| crystal | system | functional | remark | thermochemical threshold energy at 0 K [eV] |
|---|---|---|---|---|
| gas-phase ion-pair formation e⁻ + Si(NMe2)3(OiPr) → Si(NMe2)2(OiPr)⁻ + NMe2⁺ (rearranged) + e⁻ | - | r²SCAN-D4//ωB97X-D3(BJ) | not checked against measurements | 8.86 |
| gas-phase dissociative electron attachment e⁻ + YCl2(OtBu) → YCl(OtBu) + Cl⁻ | - | CCSD(T)//ωB97X-D3(BJ) | not checked against measurements | 1.77 |
| gas-phase negative ion formation via e⁻ + NbCl5(C2H4) → NbCl4(C2H4)⁻ + Cl | - | ωB97M-V//ωB97X-D3(BJ) | not checked against measurements | -0.30 |
| gas-phase dissociative electron attachment e⁻ + InMe2(tBu) → InMe2⁻ + tBu | - | CCSD(T)//ωB97X-D3(BJ) | not checked against measurements | 0.98 |
| the gas-phase dissociative electron attachment e⁻ + GaMe2(NEtMe) → GaMe(NEtMe) + CH3⁻ | - | CCSD(T)//ωB97X-D3(BJ) | not checked against measurements | 3.27 |
| the gas-phase dissociative ionization e⁻ + BMe3(thf) → BMe2(thf) + CH3⁺ + 2 e⁻ | thf: tetrahydrofuran | r²SCAN-D4//ωB97X-D3(BJ) | not checked against measurements | 14.00 |
| gas-phase ion-pair formation e⁻ + ScCp2(SiH3) → ScCp(SiH3)⁺ + Cp⁻ + e⁻ | - | r²SCAN-D4//ωB97X-D3(BJ) | not checked against measurements | 8.63 |
| gas-phase dissociative ionization e⁻ + Hf(iPr)(NMe2)3 → Hf(NMe2)3⁺ + iPr + 2 e⁻ | - | B2GP-PLYP-D3(BJ)//ωB97X-D3(BJ) | not checked against measurements | 8.25 |
| the gas-phase ion-pair formation e⁻ + MnCp(CO)(OH2) → Mn(CO)(OH2)⁺ + Cp⁻ + e⁻ | - | r²SCAN-D4//ωB97X-D3(BJ) | not checked against measurements; a ground state's spin is unsure | 7.31 |
| gas-phase ion-pair process e⁻ + Mn(NH2)(CO)3 → Mn(CO)3⁺ + NH2⁻ + e⁻ | - | PBE0-D3(BJ)//ωB97X-D3(BJ) | not checked against measurements | 9.18 |
| gas-phase dissociative electron attachment e⁻ + CoH(cod) → Co(cod) + H⁻ | cod: 1,5-cyclooctadiene | r²SCAN-D4//ωB97X-D3(BJ) | not checked against measurements; a ground state's spin is unsure | 1.82 |
| gas-phase dissociative ionization e⁻ + Sb(OH)(OiPr)2 → Sb(OH)(OiPr)⁺ + OiPr + 2 e⁻ | - | r²SCAN-D4//ωB97X-D3(BJ) | not checked against measurements | 10.17 |
| gas-phase dissociative ionization e⁻ + Se(NH2)(OtBu) → Se(NH2) + OtBu⁺ (rearranged) + 2 e⁻ | - | CCSD(T)//ωB97X-D3(BJ) | not checked against measurements | 8.33 |
| gas-phase dissociative electron attachment e⁻ + P(SiMe3)Cl2 → P(SiMe3)Cl + Cl⁻ | - | CCSD(T)//ωB97X-D3(BJ) | not checked against measurements | -0.19 |
| the gas-phase dissociative ionization e⁻ + ZrCl3(NCO) → ZrCl2(NCO)⁺ + Cl + 2 e⁻ | - | CCSD(T)//ωB97X-D3(BJ) | not checked against measurements | 12.58 |
| gas-phase ion-pair formation e⁻ + Pt(CO)2(CNMe) → Pt(CO)2⁺ + CNMe⁻ (as loosely held pieces) + e⁻ | CNMe: methyl isocyanide | CCSD(T)//ωB97X-D3(BJ) | not checked against measurements | 10.31 |
| gas-phase dissociative electron attachment e⁻ + Sc(OH)(OEt)2 → Sc(OEt)2⁻ + OH | - | CCSD(T)//ωB97X-D3(BJ) | not checked against measurements | 4.66 |
| the gas-phase dissociative electron attachment e⁻ + AsH2(NiPr2) → AsH2⁻ + NiPr2 | - | ωB97M-V//ωB97X-D3(BJ) | not checked against measurements | 0.97 |
| gas-phase dissociative electron attachment e⁻ + YCp2Br → YCpBr⁻ + Cp | - | B2GP-PLYP-D3(BJ)//ωB97X-D3(BJ) | not checked against measurements | 3.84 |
| the gas-phase dissociative electron attachment e⁻ + Ru(CO)(tBu-dad) → Ru(tBu-dad)⁻ + CO | tBu-dad: 1,4-di-tert-butyl-1,4-diazabutadiene | ωB97M-V//ωB97X-D3(BJ) | not checked against measurements; far from the other functionals; a ground state's spin is unsure | 1.51 |
| gas-phase dissociative ionization e⁻ + BMe3(OMe2) → BMe3⁺ + Me2O + 2 e⁻ | - | ωB97M-V//ωB97X-D3(BJ) | not checked against measurements | 9.97 |
| the gas-phase dissociative ionization e⁻ + BMe(NMe2) → BMe + NMe2⁺ (rearranged) + 2 e⁻ | - | CCSD(T)//ωB97X-D3(BJ) | not checked against measurements | 9.79 |
| gas-phase dissociative ionization e⁻ + GaCp3 → GaCp2 + Cp⁺ + 2 e⁻ | - | r²SCAN-D4//ωB97X-D3(BJ) | not checked against measurements | 10.59 |
| gas-phase dissociative ionization e⁻ + MnCp(CO)2(PH3) → MnCp(CO)(PH3) + CO⁺ + 2 e⁻ | - | B2GP-PLYP-D3(BJ)//ωB97X-D3(BJ) | not checked against measurements; the double hybrid and the other functionals disagree; a ground state's spin is unsure; spin-contaminated | 17.66 |